r2SCAN run on cubic nickel monoaluminide (NiAl) [#221], O at a vacancy trap on the Ni sublattice, O with 4 Al and 1 Ni neighbors finished: minimum O-Al distance = 1.97 Å, minimum O-Ni distance = 1.98 Å, off-center displacement of O from the vacancy at the nearest ideal Ni site = 1.18 Å